DFT results

compound & symmetry & method & formation energy from the elements [eV/atom] \\
\hline
MgB2Si2 & Pnnm & DFT (r2SCAN) & 0.14 \\